First-principles data

third intermediate in the aqueous cleavage of the Si-N bond of Si(NH2)F2-N(SiH3)2 (a cluster model of silicon nitride) by F⁻, 3 further explicit waters, etchant at 1 mol/L, associative path; at this point: adduct; B3LYP-D4/C-PCM; Si–N(leaving group) distance 2.005 angstrom; Si–O bond distance (new bond) 1.730 angstrom; angle between the newly formed bond and the leaving-group bond 91 degrees